Simulation summary

DFT (r2SCAN) gives Pd₂Cu₃ in C2/m a mean interband ε2 from 800 to 2500 nm of 30.
DFT (r2SCAN) gives MgPdPt14 in P4/mmm a mean interband ε2 from 800 to 2500 nm of 63.
DFT (r2SCAN) gives Sc3RuIn3Sn2 in P-62m a mean interband ε2 from 800 to 2500 nm of 23.
DFT (r2SCAN) predicts that NbMn₂Ga₅ in I4/mmm has a mean interband ε2 from 800 to 2500 nm of 29.
DFT (r2SCAN) gives YMg₃Rh₄ in P4/mmm a mean interband ε2 from 800 to 2500 nm of 29.
DFT (r2SCAN) gives TiVW6 in P4/mmm a mean interband ε2 from 800 to 2500 nm of 33.
DFT (r2SCAN) predicts that V4MnRu5 in P4/mmm has a mean interband ε2 from 800 to 2500 nm of 45.
r2SCAN+rVV10 gives BaBi₂As₂ in R3̄m a mean interband ε2 from 800 to 2500 nm of 24.
DFT (r2SCAN) gives SrPd₆Al₁₂ in R3̄m a mean interband ε2 from 800 to 2500 nm of 41.
DFT (r2SCAN) gives Ni₂AuGa₂ in P4/mbm a mean interband ε2 from 800 to 2500 nm of 21.
DFT (r2SCAN) gives YGaGe in Cc a mean interband ε2 from 800 to 2500 nm of 40.
DFT (r2SCAN) gives RhPdSb₄ in P2₁/c a mean interband ε2 from 800 to 2500 nm of 27.
DFT (r2SCAN) predicts that FePt₃ in I4/mmm has a mean interband ε2 from 800 to 2500 nm of 54.
DFT (r2SCAN) gives Hf2TiCu4Si4 in Immm a mean interband ε2 from 800 to 2500 nm of 23.
DFT (r2SCAN) gives Sr₃Pd₄P₄ in Pmmm a mean interband ε2 from 800 to 2500 nm of 18.
DFT (r2SCAN) gives WCuAl2 in Cmmm a mean interband ε2 from 800 to 2500 nm of 21.